First-principles data

Calculations on H$_{2}$O* dissociation to OH* + H* on O/Ru(10$\bar{1}$5) with 8.9 O atoms/nm² (slab cell with a surface area of 1.35 nm²) with r²SCAN+rVV10//rev-vdW-DF2 (remark: the same calculation in rev-vdW-DF2 missed its lab check on clean surfaces' barriers; the layer rearranges into a higher form than its reference, and a lower one may exist; the search may have missed a lower arrangement of the layer) yield a forward barrier E$_{a}$,fwd, referenced to the adsorbed reactant of 1.49 eV, a reverse activation barrier from the separately adsorbed products of 1.08 eV, an apparent activation energy relative to the gas-phase reactant of 0.41 eV and a change in transition-state energy from the clean surface, with both energies relative to the gas of 0.86 eV. Calculations on the reaction CH3CH2CH2CH3* → CH3CH2CH2CH2* + H* on Al/Ni-terminated NiAl(110) with RPBE//rev-vdW-DF2 (remark: the reactant is unbound in this method, so this means little) yield a forward barrier E$_{a}$,fwd, referenced to the adsorbed reactant of 1.67 eV. With r²SCAN+rVV10//rev-vdW-DF2, we obtain for the reaction CH2CCH* → CHCCH* + H* on Mo(111) (remark: the same calculation in rev-vdW-DF2 missed its lab check) a forward barrier E$_{a}$,fwd, referenced to the adsorbed reactant of 0.67 eV. With optB88-vdW//rev-vdW-DF2, we obtain for the reaction Mo((CH3)3CN)(N(CH3)2)* → Mo((CH3)3CN)* + N(CH3)2* on Si-terminated tetragonal MoSi2(112) (remark: the same calculation in rev-vdW-DF2 missed its lab check; only an estimate, as no saddle converged) a forward barrier E$_{a}$,fwd, referenced to the adsorbed reactant of 0.78 eV. With RPBE//rev-vdW-DF2, we obtain for the loss of one O atom from adsorbed HCOOH to the W(110) surface, leaving CHOH* and O* a forward barrier E$_{a}$,fwd, referenced to the adsorbed reactant of 0.35 eV and an apparent activation energy relative to the gas-phase reactant of -0.43 eV. Calculations on the reaction Ti(NH2)CpCl* → TiCpCl* + NH2* on N/Ti-terminated TiN(100) with r²SCAN+rVV10//rev-vdW-DF2 (remark: the same calculation in rev-vdW-DF2 missed its lab check) yield a forward barrier E$_{a}$,fwd, referenced to the adsorbed reactant of 1.16 eV. With RPBE//rev-vdW-DF2, we obtain for F transfer from adsorbed SiFI₂ to the Si/Ti-terminated C54-TiSi₂(131) surface (unit cell with a < b < c) to give SiI₂* and F* (remark: the barrier may be far too high, as the path may not begin at the reactant's lowest pose; further bonds break past the saddle) a forward barrier E$_{a}$,fwd, referenced to the adsorbed reactant of 0.40 eV. Calculations on AlH(CH$_{3}$)I* → AlHI* + CH$_{3}$* on Al-terminated Al$_{3}$Ti(110) with r²SCAN+rVV10//rev-vdW-DF2 (remark: the same calculation in rev-vdW-DF2 missed its lab check; the top lies below the separated reactants or products) yield a forward barrier E$_{a}$,fwd, referenced to the adsorbed reactant of 0.42 eV and an apparent activation energy relative to the gas-phase reactant of -1.69 eV.